| Compound | Symmetry | System | Method | Remark | Theoretical energy band gap [eV] |
|---|---|---|---|---|---|
| Sr$_{2}$ZrSnO$_{6}$ | P4/mmm, no. 123 | - | PBE | - | 2.52 |
| Al2TeSe | R3m | - | optB88-vdW | - | 1.11 |
| ordered K$_{0.5}$Li$_{0.5}$BiO$_{3}$ | R32, no. 155 | - | HSE06@PBE | - | 0.88 |
| potassium hexafluorotitanate(IV) (K$_{2}$TiF$_{6}$) | P-3m1, no. 164 | - | HSEsol | - | 7.11 |
| Mg4SSeTe2 | P-42m | +1% biaxial strain in the (001) plane | HSE06@PBE | - | 2.62 |
| FePb$_{2}$TaO$_{6}$ | Fm-3m, no. 225 | - | PBEsol | doubtful: the gap is so narrow that the bands may be crossed or inverted | 0.05 |
| BiSbTe$_{3}$ | P2$_{1}$/m, no. 11 | (001) in-plane biaxial strain of -1% | HSE03 | - | 0.42 |
| AsPTe$_{3}$ | C2/m, no. 12 | - | HSE06@PBE | doubtful: the step to a band edge, which was taken from another method's bands, may not hold here | 0.48 |